Simulation summary

m-hafnium oxide, In–F defect pair (In_Hf–F_O), charge +1, spin 1/2, on the O site with 3 Hf at a mean 2.08 Å, about C1 symmetry, nucleus: Hf with 7 O at 2.04 to 2.26 Å, 2.26 Å from the atom with the most spin
functional: hybrid DFT (HSE06)
remark: the isotropic part lacks core polarization
hafnium-177 hyperfine interaction tensor eigenvalue closest to zero: -12.1 MHz
principal component of A(¹⁷⁷Hf) with the second-largest magnitude: -12.9 MHz
hafnium-177 hyperfine interaction tensor eigenvalue farthest from zero: -14.3 MHz

ordered Hf₀.₅Zr₀.₅O₂ [Pc, #7], Y–Ti defect pair (Y_Hf–Ti_Hf), polar orthorhombic phase, Hf and Zr in alternate (001) planes, charge 0, spin 1/2, about C1 symmetry, nucleus: Hf with 7 O at 2.09 to 2.21 Å, 2.13 Å from the atom with the most spin
functional: hybrid DFT (HSE06)
remark: hardly checked against measurements for such a metal; a lower, rearranged state exists; the isotropic part lacks core polarization
hafnium-177 hyperfine interaction tensor eigenvalue closest to zero: -16.5 MHz
principal component of A(¹⁷⁷Hf) with the second-largest magnitude: -16.6 MHz
hafnium-177 hyperfine interaction tensor eigenvalue farthest from zero: -18.1 MHz